A surface Hf atom (bonded to 6 O; 2.1 Å below the surface's top heavy atom) of bare amorphous HfO2 was studied in r2SCAN ΔSCF on r2SCAN+rVV10 geometries (remark: its lab check passed, but had no case like this; one small patch, and a learned potential made the glass; less sure for a transition metal in a compound), where its Hf 4f7/2 CLS relative to the substrate component equals 0.37 eV, its initial-state Hf 4f7/2 chemical shift referenced to the substrate signal equals 0.34 eV and its Hf 4f7/2 final-state shift vs. the substrate line equals 0.03 eV.